amorphous InGaZnO₄ with a low mass density of 4.75 g cm⁻³, O atom (neighbours Ga at 1.83 Å (which has 3 O), In at 2.03 Å (5 O), Zn at 2.10 Å (4 O); 3.14 Å from the defect) at an O vacancy (charge 0; the missing O was bonded to 1 In, 1 Ga and 1 Zn; nearest metals In at 1.6 Å, Ga at 1.7 Å, Zn at 1.8 Å, In at 3.7 Å and Zn at 4.0 Å)
functional: r²SCAN
remark: such values missed their lab check; a learned potential made the glass
C_Q(¹⁷O): -4.97 MHz
quadrupolar asymmetry parameter ηQ: 0.63